First-principles data

Ga5AlAs4Sb2 in Pmm2 was studied in DFT-HSE06, where its E_f equals -0.39 eV atom⁻¹.
rock-salt indium monoselenide was studied in DFT-PBEsol, where its V/N equals 24.4 Å³ per atom.
Within DFT-HSE06, BiAgSeS in P3m1 (on the lattice of YAgSeS) is found to have a theoretical lowest direct bandgap of 1.185 eV.
Within DFT-HSE06, Cd2Mn2SeTe3 in P3m1, no. 156 (remark: not the ground state) is found to have a net spin moment of 1.25 μB per atom.
Be2Zn3S4Se in I-4m2 was studied in r2SCAN+D4, where its average electron effective mass equals 0.46 m0.
Within optB88-vdW, NbBSe in R-3m, no. 166 (uniaxially strained by +1.5% along [1-100]) is found to have a theoretical energy band gap of 0.00 eV.
In2AlAs2Bi in Cm, no. 8 was studied in vdW-DF-cx (remark: doubtful: it includes the strain energy of another functional's geometry), where its E_f equals -0.13 eV atom⁻¹.
the hafnium indium nitride Hf2InN in R3m, no. 160 was studied in HSEsol, where its electronic DOS in a window of about ±0.2 eV centered on the Fermi energy equals 0.280 states/eV per atom and its avg. Fermi velocity v_F equals 6.099 10⁵ m/s.